We ran HSE06 on r2SCAN geometries on a Zn atom (bonded to 4 O at 1.93 to 2.02 Å) (the lower in coupling of 2 such) in amorphous InGaZnO4 of low density (5.24 g/cm³) (defect-free, quenched sample 8) (remark: such values missed their lab check; a learned potential made the glass) and found that its ⁶⁷Zn NQCC (C_Q) is -23.2 MHz.